Calculated properties

## LaFeCo₂ [R3̄m]
DFT-r2SCAN results
states at the Fermi level: 0.60 per eV per atom

## Ra2Ru7O18 [P-1]
DFT-r2SCAN results
volume: 12 Å³/atom

## Mg3Ag2Zn [P4/mmm]
DFT-r2SCAN results
formation energy: -0.2 eV/atom

## BaEu₂Ti₂O₇ [I4/mmm]
DFT-r2SCAN results
magnetic moment: 0.0 μB/atom